Calculated properties

Q: What does ωB97M-V//r2SCAN+rVV10 give for the etch step (*NH)2(*O)SiF + HF(g) + HF(g) → (*NH)(*O)SiF2···*NH2 + HF(g) (HF adding across the Si-N back bond, with a second HF as the proton's relay; NH in place of two of the site's O neighbours) on α-cristobalite SiO2(101) with 4.9 single silanols per nm² (1.63 nm² cell) (remark: r2SCAN+rVV10 missed its lab check on barriers; a better way to the gas may need less; a higher saddle may lie on the way; the saddle covers only a later part of the step)?
A: The overall barrier (largest rise from any state to a later one, desorption included) is 0.62 eV.